Calculated properties

r2SCAN+rVV10 gives La2WO7 in P1, triclinic an E_f of -2.93 eV/atom.

r2SCAN+rVV10 predicts that Si3BC3S in P-3m1, trigonal has a bulk modulus K of 108 GPa.